Simulation summary

| Crystal | System | Functional | Remark | Result |
|---|---|---|---|---|
| CH2CC(O)CCHCHC(ads) on Ir(111) | - | rev-vdW-DF2 | - | sum of net atomic Bader charges over the adsorbate -0.76 e; adsorbate-induced work function change, one adsorbate per 1.03 nm² -0.07 eV; upper end of the adsorbate's harmonic vibrational spectrum 3041 cm-1 |
| CH3C(CH)N(ads) on W(110) | - | rev-vdW-DF2 | - | sum of net atomic Bader charges over the adsorbate -1.43 e; adsorbate-induced work function change, one adsorbate per 1.14 nm² -0.46 eV; upper end of the adsorbate's harmonic vibrational spectrum 3037 cm-1 |
| SiMe3F adsorbed on fluorinated α-Al2O3(0001), with 15.3 bridging F per nm² | coverage 0.73 per nm², intact | r²SCAN+rVV10 | - | adsorbate charge state from Bader charge analysis (net charge, electron gain negative) 0.01 e; vacuum-level change caused by the adsorbate -0.35 eV |
| H2S on unpassivated, bare Co(0001) | coverage 1.19 per nm², intact | r²SCAN+rVV10 | at best metastable, as a reacted form is lower in r2SCAN+rVV10 | adsorbate charge state from Bader charge analysis (net charge, electron gain negative) -0.10 e; ΔΦ -0.98 eV; adsorbate magnetic moment, Hirshfeld spin analysis, magnitude 0.03 μB |